{"compound": "Mn3Se4", "space_group": "P-1", "method": "HSE06", "calculated band gap [eV]": 0.0}
{"compound": "BiIn4Mg5", "space_group": "P4/mmm", "method": "r2SCAN", "mean Bader basin volume (Mg) [Å³]": 8.5, "mean Bader basin volume (In) [Å³]": 38.1, "mean Bader basin volume (Bi) [Å³]": 42.7}
{"compound": "VAg3TlSe4", "space_group": "P-43m", "method": "r²SCAN+rVV10", "energy of formation [eV per atom]": -0.3}
{"compound": "Sn4Ca", "space_group": "Cmcm", "method": "r2SCAN", "reflectance (450 nm) [%]": 72, "reflectance (550 nm) [%]": 75, "reflectance (633 nm) [%]": 78, "reflectance (650 nm) [%]": 78}